InP in F-43m, recoil event initiated on the indium sublattice, primary knock-on atom with 4 bonds to P, initial velocity along [0.27 -0.77 1], 48° from head-on with a bonded neighbor, aimed 1.0 Å wide of the In atom 4.0 Å ahead, 144-atom system at 0 K by r2SCAN molecular dynamics → maximum displacement of the primary knock-on atom after a recoil of 17.2 eV 5.29 angstrom